Simulation summary

We ran r²SCAN+rVV10 on rescaled rev-vdW-DF2 geometries on outward diffusion of H at the Cu(111) surface (the most weakly bound atom of an adsorbed layer of 15.8 H atoms/nm² (8 per cell), with the others left on the surface, from its most stable site up to 2.15 Å deep to that on the surface) (remark: not checked against measurements; metastable, as a structure with another adatom moved lies lower) and found that its energy barrier for the entire pathway, neglecting zero-point vibrational energy is 0.12 eV.

When a single gas-phase pair of neutral Kr and W atoms (lowest electronic state found, unrestricted calculation) is calculated with scalar-relativistic LDA (remark: unlike r2SCAN's), the net unpaired electron count at an internuclear distance of 2.2 Å is 4.